Task: estimate the r²SCAN result for an O atom (bonded to 1 In, 1 Ga and 1 Zn at 1.82 to 2.05 Å) in amorphous InGaZnO4 (defect-free, quenched sample 5) (remark: such values missed their lab check; a learned potential made the glass).
Answer: ¹⁷O C_Q 4.67 MHz and asymmetry parameter η of the electric field gradient tensor 0.87

Q: What does RPBE on rescaled rev-vdW-DF2 geometries give for W substituting for one Sc atom at a depth of 2.6 Å in Sc-terminated ScSi(010) (axes c < a < b) (remark: the same calculation in rev-vdW-DF2 missed its lab check on pure metals; run without spin, though it may be magnetic; reference state: run without spin, though it may be magnetic)?
A: The E_segr from a like site at 4.8 Å depth to this site (negative if exothermic) is 0.18 eV.